{"compound": "In-Ga-O in the amorphous phase (In:Ga at. ratio 1:1)", "system": "In atom (bonded to 5 O; 3.07 Å from the defect) (the lower in coupling of 2 such) at interstitial H (charge -1; as H on metal; nearest metals Ga at 1.7 Å, Ga at 2.0 Å, In at 3.1 Å, In at 3.1 Å and In at 3.3 Å)", "method": "HSE06 on r²SCAN geometries", "remark": "such values missed their lab check, which had only other elements; a learned potential made the glass; usually not the lowest form at this charge", "¹¹⁵In quadrupolar coupling constant C_Q [MHz]": -274}